Computed values

Calculations on HfZr2NbSi4 (space group Pmmm) with DFT (PBEsol) yield a calculated band-gap energy of 0.0 eV. With DFT (PBEsol), we obtain for ScAg2Cd (space group Fm-3m) (remark: without LO-TO splitting) a highest phonon wavenumber at q = 0 (without LO–TO splitting) of 205 cm-1.